Compound  Space group  Case  Method  Remark  Result
zinc-blende indium phosphide  F-43m  vacant In site (Va_In), total magnetization (μB): 1 for q = -2, 0 for q = -3  HISS  such barriers missed their lab check, and real ones can be far lower  electron capture barrier Eb (classical, CCD, initial charge state q = -2) 0.00 eV; Marcus electron-capture barrier, q = -2 0.00 eV; Marcus barrier height for hole trapping at the defect with charge -3 0.36 eV
ring-C5 adsorbed on Rh(111)  -  ring-C5: a ring of bare carbon atoms  rev-vdW-DF2  this method missed its lab check  ΔE_form (ref. CH4(g) and H2(g)) 10.11 eV
Cr3Si-type Nb3Os  -  geometry optimized at the r²SCAN level  PBEsol + Boltzmann transport with a constant mean free path  not checked against measurements  transverse orbital magnetoresistance ratio averaged over three axes for field times mean free path of 100 T nm 1.5 %; transverse orbital magnetoresistance ratio averaged over three axes for field times mean free path of 1000 T nm 51 %; orbital Δρ/ρ (B ∥ I, three-axis average, Bℓ = 100 T nm) 0.82 %; orbital Δρ/ρ (B ∥ I, three-axis average, Bℓ = 1000 T nm) 17 %
sodium (Na)  Im-3m  geometry optimized at the r²SCAN level  HSE06 + Boltzmann transport with a constant relaxation time  the same calculation in r2SCAN missed its lab check on Hall coefficients for a constant mean free path  ordinary low-field Hall coefficient RH at 295 K (negative for electrons) -2.35 ×10⁻¹⁰ m³/C
pseudomorphic Ta on bare WC(0001), ending in W  -  -  r2SCAN+rVV10  -  minor principal misfit strain against its own bcc (110) (+ tensile, − compressive) -11.8 %; most tensile principal misfit strain, measured from its own bcc (110) (compression negative) 8.1 %; in-plane misfit strain with respect to fcc (111) of the same atomic volume (positive in tension) -0.9 %
otherwise clean Si(001)-2×1, with its top two layers of Ge  -  reaction H* + H* → H2(g) (recombinative desorption) at the two atoms of one dimer (Ge-H and Ge-H), surface cell area 2.36 nm²  HSE06-D3(BJ)//r2SCAN+rVV10  r2SCAN+rVV10 missed its lab check on barriers; a higher saddle may lie on the way; other bonds change too; the surface rearranged as it relaxed  forward activation energy 1.98 eV; reverse barrier from the adsorbed products 0.92 eV
amorphous Ga-Zn mixed oxide with a molar Ga-to-Zn ratio of 5:1  -  O atom (neighbours Ga at 1.86 Å (which has 4 O), Ga at 1.87 Å (5 O), Ga at 1.87 Å (5 O)), melt-quench model no. 1, without defects  r2SCAN ΔSCF  not checked against measurements; a learned potential made the glass  oxygen 1s core-level binding energy minus its mean value in the film without defects 0.61 eV
tin–thallium neutral-atom pair in isolation  -  lowest-energy spin-unrestricted solution found  scalar-relativistic PBE0  unlike r2SCAN's  net number of unpaired spins at a separation of 0.6 Å 3
clean β-Ga2O3(010) surface  -  ligand transfer O* + MoF6 → O-MoF5* + F*, which hands F to a top Ga atom (originally bonded to 3 O), surface unit cell of 1.37 nm²  transition-state theory on rev-vdW-DF2//r2SCAN+rVV10  not checked against measurements; a surface atom is also pulled from its site; the surface is metastable, as it has a lower form  log10(k/s⁻¹) from the adsorbed state at 150 °C 5.7; log10(k/s⁻¹) from the adsorbed state at 250 °C 7.0; log10(k/s⁻¹) from the adsorbed state at 350 °C 7.9
free-standing (101)-cut membrane of rutile-structured GeO2 (P42/mnm) comprising 3 cationic layers  -  pristine surface  r2SCAN+rVV10  not checked against measurements; it may have no barrier to the lower form; only metastable; the k-mesh can miss a band edge  average ionization potential of the two surfaces 7.68 eV; E_vac − E_CBM averaged over both faces 5.30 eV; theoretical band-gap energy (counting any surface states) 2.4 eV
(0001) face of hexagonal-phase La2O3 after hydroxylation, with OH at an areal density of 10.0 nm⁻²  -  surface O atom (bonded to 4 La; 2.4 Å below the surface's top heavy atom; one of 5 alike)  HSE06 ΔSCF on r2SCAN+rVV10 geometries  its lab check passed, but had no case like this; one of several forms of this termination; the surface is metastable, as it has a lower form; a little less sure, as it converged slowly  O 1s ionization potential (IP, relative to vacuum, aligned to one experimental line) 532.10 eV
amorphous-phase HfF4  -  reaction Hf* + 4 F* + 4 Hacac(g) → Hf vacancy + Hf(acac)4(g) + 4 HF(g) at a top Hf atom (originally bonded to 6 F), surface unit cell of 1.39 nm²  RPBE//r2SCAN+rVV10  r2SCAN+rVV10 missed its lab check on which materials etch; one site of one small amorphous model  total reaction energy per atom removed 2.60 eV
silicon carbodiimide nitride (Si2CN4)  Aea2  Mg atom occupying a Si lattice site (Mg_Si)  DD-RSH-CAM  -  zero-phonon line for electron capture in charge state -1 4.89 eV; relaxation energy E_rel (electron capture, initial charge -1) 1.25 eV; average phonon energy for electron capture in charge state -1 103 meV; lower limit on the Huang–Rhys factor for electron capture by a center of charge -1 12.1; classical NMP barrier (e⁻ capture, initial charge state -1) 2.64 eV; PL peak position for radiative electron capture by the -1 charge state 3.64 eV
(-111) face of bare monoclinic ZrO2  -  ordered monolayer of the carboxylic acid C7H6O2 (R-COOH → RCOO* + H*, R = phenyl, H* on a surface anion)  rev-vdW-DF2  this kind of calculation missed its lab check  packing density with the lower energy per molecule (2.25 vs. 4.51) 2.25 molecules/nm²
V_O–N complex near the a-SiO2/a-InGaZnO4 interface, model 2  -  in the amorphous SiO2, 0.4 Å away from interface 1  HSE06 hybrid DFT  one site in one model; includes a wider rearrangement of the stack; not checked against measurements  binding energy of N relative to a free N atom (positive if bound), charge state +1 before and after binding 3.71 eV; binding energy of N relative to a free N atom (positive if bound), charge state 0 before and after binding 3.89 eV; N binding energy with EF at the valence band edge of a-InGaZnO4 (free-atom reference, positive = bound) 1.99 eV; Eb(N) at EF = midgap of a-InGaZnO4 (vs. free N atom, Eb > 0 means bound) 3.41 eV; binding energy Eb referenced to an isolated N atom, positive for a bound state, for the Fermi level at the conduction band minimum of amorphous InGaZnO4 5.14 eV
nickel disilicide (NiSi2)  Fm-3m  H atoms randomly occupying interstitial sites, defect-to-lattice-site ratio 2.9:100, frozen ions, orientationally averaged  PBEsol + Kubo-Greenwood  not checked against measurements; over 15% unsure, as the sampled cells differ; the extrapolation to zero broadening is over 20% unsure; unreliable and perhaps mostly an artifact, as the method gives even the perfect crystal a sizable resistivity  residual electrical resistivity 3.6 μΩ cm; residual electrical resistivity normalized by defect concentration 1.2 μΩ cm per % of sites
gas-phase reaction Sc(Me-amd)Cp2 → Sc(CH3)Cp2 + CH3NCNCH3  -  Me-amd: N,N'-dimethylacetamidinate  transition-state theory on r2SCAN-D4//PBE0-D3(BJ) with Lindemann falloff  the same calculation in ωB97M-V missed its lab check on main-group rates; the saddle lies below the separated products; a bond opens before this saddle, over an unknown barrier  log10 of the upper limit to the rate constant in s⁻¹ at 300 °C in 100 Pa of N2 -7.8
alpha-Al2O3  R-3c  interstitial Au, net spin 0 μB at charge +3 and 1 μB at charge +2, in a metastable form at charge +2  HSE06 hybrid DFT  the same atoms are lower as another defect; such values missed their lab check  E_rel (q = +3, from the q = +2 geometry) 1.12 eV; Huang–Rhys factor in charge state +3, starting from the geometry of charge state +2 24; accepting-mode phonon energy ħΩ for charge state +3, along the +3/+2 configuration coordinate 36 meV; E_rel (q = +2, from the q = +3 geometry) 1.27 eV; Huang–Rhys factor in charge state +2, starting from the geometry of charge state +3 26; accepting-mode phonon energy ħΩ for charge state +2, along the +3/+2 configuration coordinate 40 meV
an adlayer of NO on Ir(111)  -  1.03 nm² cell  rev-vdW-DF2  -  coverage-averaged adsorption energy at 1.0/nm², per adsorbate, negative when stable -2.24 eV; coverage-averaged adsorption energy at 3.9/nm², per adsorbate, negative when stable -2.16 eV; coverage-averaged adsorption energy at 5.8/nm², per adsorbate, negative when stable -2.14 eV; coverage-averaged adsorption energy at 7.8/nm², per adsorbate, negative when stable -2.12 eV; coverage-averaged adsorption energy at 9.7/nm², per adsorbate, negative when stable -2.09 eV; coverage-averaged adsorption energy at 11.6/nm², per adsorbate, negative when stable -2.07 eV
Mo3Al  Pm-3n  free-standing 0.42 nm diameter [111] nanowire, 8 atoms per repeat, as Al2Mo6  RPBE on rescaled r2SCAN geometries  partly reconstructed from the ideal cut; functionals differ widely on its moments; its moments gain little, and may vanish with more k-points  maximum atomic magnetic moment 0.26 μ_B; min. on-site moment μ_min (negative if antiparallel to μ_max) -0.15 μ_B; net magnetic moment per 8-atom cell (sum of atomic moments) 0.03 μ_B
TiBr4 adsorbed on bare Cu(111)  -  coverage 1.14 per nm², intact  r2SCAN+rVV10  this method missed its lab check  binding energy to the surface (negative if bound) -1.97 eV
copper impurity at the (20-21)[1-210] symmetric tilt boundary in hexagonal close-packed ruthenium  -  substitutional at a Ru site 1.2 Å from the GB plane, one solute per 0.72 nm²  r2SCAN meta-GGA  this method missed its lab check  dopant or impurity segregation energy, bulk Ru substitutional site as zero (negative if trapped) -0.46 eV
alpha-quartz SiO2  P3221  Al on Si's site next to F on O's site, charge -1, spin 1/2, about C1 symmetry, nucleus: O with 1 Si at 1.57 Å and 1 Al at 1.72 Å, 3.76 Å from the atom with the most spin  PBEsol on HSE06 geometries  this charge is never the stable one  ¹⁷O Fermi contact term -7.84 MHz; ¹⁷O anisotropic hfi parameter (A∥ − a)/2 -1.65 MHz; electric quadrupole interaction constant eQV_zz/h of O-17 -3.66 MHz; spin-up minus spin-down electron count in the atom's Voronoi cell 0.015 electrons
one gallium atom on an unsupported 1T-HfS2 monolayer with two sulfur vacancies, one on each side, at the closest possible distance  -  -  rev-vdW-DF2 on r2SCAN+rVV10 geometries  not checked against measurements; may not be converged; assumes that the spin changes freely  permeation barrier across the sheet, referenced to the landing site 0.60 eV
Cu(dmap)2 adsorbed on Al-terminated θ-CuAl2(001) precovered with 3.8 CH3 per nm²  -  1.83 nm² cell, dmap: 1-dimethylamino-2-propoxide  rev-vdW-DF2  this method missed its lab check on clean surfaces; the surface itself rearranges; the layer rearranges into a higher form than its reference, and a lower one may exist; the search may have missed a lower arrangement of the layer; it binds differently on the clean surface  adsorption energy difference from the bare surface (positive if weaker) 0.03 eV
gaseous GaF(OH)  -  name: fluoro(hydroxo)gallium  ωB97M-V//ωB97X-D3(BJ)  -  E(cation//cation) − E(cation//neutral) -1.14 eV; negative-ion energy change on relaxing from the neutral's geometry -0.51 eV
CsCl-type YIn  -  geometry optimized at the r²SCAN level  HSE06 + Boltzmann transport with a constant mean free path  the same calculation in r2SCAN missed its lab check  nH(295 K) from the magnitude of the mean Hall coefficient 1.05 ×10²² cm⁻³; μH/λ at 295 K (mean free path λ in nm) 2.79 cm2/V·s
amorphous phase of HfO2  -  reaction Hf-O + H2O → Hf-OH + H-O of one molecule with one Hf-O bond, one typical reaction site, bond length 2.2 Å, first shell of the attacked Hf: 6 O, of the leaving O: 4 Hf at 99°, 102° and 105° to the bond  r2SCAN+rVV10  this method missed its lab check on reaction energies; a learned potential made the glass; other bonds change too; the search is unsure in glasses with a metal; the attacked bond doesn't fully break  reaction free energy ΔG (T = 25 °C, p = 1 bar for each gas) 1.56 eV; reaction free energy ΔG (T = 400 °C, p = 1 bar for each gas) 2.21 eV; reaction free energy ΔG (T = 900 °C, p = 1 bar for each gas) 3.05 eV
amorphous In-Zn oxide (In:Zn = 1:1)  -  O atom (bonded to 2 In and 2 Zn at 1.95 to 2.22 Å), defect-free, quenched sample 1  LAK on r2SCAN geometries  such values missed their lab check; a learned potential made the glass  electric quadrupole coupling constant C_Q of the O-17 nucleus 2.67 MHz
aqueous-phase [VCl(OH)(H2O)4]+  -  octahedral structure, 2S + 1 = 3  ωB97M-V/SMD//B3LYP-D4 with no outer waters  -  E(HOMO) -9.531 eV; orbital energy of the possibly diffuse LUMO -0.093 eV; solvation energy from a continuum solvent model -391.2 kJ mol⁻¹; dipole moment (origin at the center of mass) 14.80 D
gaseous ScFCl2⁻  -  doublet, anion of: dichlorofluoroscandium  ωB97X-D3(BJ)  -  harmonic vibrational frequency of mode 1 of 6 (ascending order) 58 cm^-1; harmonic vibrational frequency of mode 2 of 6 (ascending order) 85 cm^-1; harmonic vibrational frequency of mode 3 of 6 (ascending order) 125 cm^-1; harmonic vibrational frequency of mode 4 of 6 (ascending order) 291 cm^-1; harmonic vibrational frequency of mode 5 of 6 (ascending order) 381 cm^-1; harmonic vibrational frequency of mode 6 of 6 (ascending order) 583 cm^-1
InCl2(H2O)–SbH2 + H3O⁺(aq) (In–Sb acid hydrolysis, InSb cluster model)  -  microsolvated by 3 additional H2O, c(etchant) = 1 mol/L, bond hydrolysis  r2SCAN-D4/SMD//B3LYP-D4  this method missed its lab check; no saddle was found, so a constrained structure stands in for it; includes the metal's uptake of water; the metal may hold too few waters  Gibbs energy at 25 °C of the second transition state, where the indium–antimony bond breaks, referenced to infinitely separated reactants 62.7 kJ mol⁻¹